Sn3CaS4 in Cm, #8 by r²SCAN+rVV10 → mass density 4.61 g/cm3, formation energy ΔEcp relative to the most competing phases 73 meV atom⁻¹, energy of cohesion 4.05 eV/atom